Q: What does PBE0-D3(BJ) on r2SCAN+rVV10 geometries give for the reaction Si-C + CH3OH → Si-OCH3 + H-C of one molecule with one Si-C bond in Si$_{32}$C$_{16}$O$_{48}$H$_{32}$ model of organosilicate glass (SiCOH) in which one bridge in four is CH$_{2}$ (attack on Si bonded to 2 O and 2 C, cleaving one typical 1.88 Å bond to C that carries 2 H and 2 Si, at 107°, 108° and 118° to that bond) (remark: not checked against measurements; the glass is a bond-switching model)?
A: The encounter complex energy relative to the infinitely separated molecule and glass is -0.57 eV.

Q: What does r2SCAN on HSE06 geometries give for the Ge$_{Y}$–N$_{O}$ pair in C-type Y$_{2}$O$_{3}$ (charge +1, spin 1/2, on the Y site with 6 O at a mean 2.28 Å, about C1 symmetry, nucleus: O with 4 Y at 2.25 to 2.32 Å, 3.12 Å from the atom with the most spin)?
A: The ¹⁷O quadrupolar coupling constant C$_{Q}$ is -0.98 MHz and the net spin within the atom's Voronoi cell is 0.010 electrons.

Q: What does rev-vdW-DF2 give for the Si$_{2}$H$_{6}$* → 2 SiH$_{3}$* step on the Si-terminated NbSi$_{2}$(10$\bar{1}$2) surface at a precoverage of 3.9 N(CH$_{3}$)$_{2}$ per nm² (1.53 nm² of surface per periodic cell) (remark: this method missed its lab check on clean surfaces' barriers; the layer rearranges into a higher form than its reference, and a lower one may exist; an earlier saddle may be higher)?
A: The transition-state energy relative to the separately adsorbed products is 0.83 eV and the saddle-point energy with respect to the gaseous reactant is -0.18 eV.

Q: What does LAK on r2SCAN geometries give for an O atom (bonded to 2 Ga and 1 Zn; 3.91 Å from the defect) at an O vacancy (charge 0; the missing O was bonded to 2 In, 1 Ga and 1 Zn; nearest metals Zn at 1.6 Å, Ga at 1.7 Å, In at 2.4 Å, In at 2.6 Å and In at 3.5 Å) in amorphous In-Ga-Zn oxide (In:Ga:Zn = 2:3:1) (remark: such values missed their lab check; a learned potential made the glass)?
A: The ¹⁷O quadrupolar coupling constant C_Q is 3.81 MHz.